Task: estimate the r2SCAN meta-GGA result for quaternary Heusler MnFeCoGe.
Answer: ε′(633 nm) 13 and imaginary part of the dielectric function at 633 nm 16